| formula | symmetry | case | method | remark | result |
|---|---|---|---|---|---|
| GeNi₆Ga | P4/mmm | - | MACE-MPA-0 (machine-learned potential) | - | mean atomic volume 11.5 Å3/atom |
| PtNiGeSi | Pm | - | DFT-r2SCAN | - | density of electronic states g(E) within roughly 0.2 eV on either side of the Fermi level 0.254 states/eV per atom |
| Mg₅STe₄ | Imm2 | - | DFT-r2SCAN | - | mean atomic volume 31.1 Å3/atom |
| Ti2NbMoSe8 | Cm | +0.5% biaxial strain in the (100) plane | rVV10 | - | unit-cell parameter a 26.29 angstrom; b 3.484 angstrom; lattice parameter c 6.098 angstrom; density ρ 5.603 g cm⁻³; mean nearest-neighbor separation 2.598 angstrom; shortest Ti–X distance (X in the first shell) 2.586 angstrom |
| cubic perovskite CaNbO3 | Pm-3m | - | DFT-HSE06 | - | mean atomic volume 12.6 Å3/atom |
| D019 Ni₃In | - | -0.8% uniaxial deformation along [0001] | PET-OMat-S (machine-learned potential) | - | E(ε) − E(0) 0.528 meV atom⁻¹; axial stress under uniaxial loading (tensile positive) -1.672 GPa |
| Hf₂Nb₂WC₅ | R3m | under biaxial strain of +1.6% in the (0001) plane | DFT-PBEsol | - | density of electronic states g(E) within roughly 0.2 eV on either side of the Fermi level 0.274 states/eV per atom; E(ε) − E(0) 10.72 meV atom⁻¹; avg. in-plane stress (+ = tension) 9.123 GPa |
| VRuCoAl | P4mm | using the VRuCoGa cell parameters | mBEEF | - | density of electronic states g(E) within roughly 0.2 eV on either side of the Fermi level 0.499 states/eV per atom; mean Fermi velocity ⟨vF⟩ 1.958 10⁵ m/s; near-EF spin polarization 85.54 %; maximum local spin moment 1.092 Bohr magnetons |
| CdGa₂HfO₆ | P6̄m2 | - | DFT-PBEsol | - | density of electronic states g(E) within roughly 0.2 eV on either side of the Fermi level 0.103 states/eV per atom |
| Fe3As | P63/mmc | - | MACE-MPA-0 (machine-learned potential) | without LO-TO splitting | maximum zone-center phonon frequency (no LO-TO splitting) 196 cm^-1 |
| W₂MoCo₃ | Pmm2 | P = 6 GPa | DFT-HSE06 | - | density of electronic states g(E) within roughly 0.2 eV on either side of the Fermi level 0.601 states/eV per atom |
| Ag₂Hg₂TiS₄ | I4̄2m | - | DFT-r2SCAN | - | mean atomic volume 22.8 Å3/atom |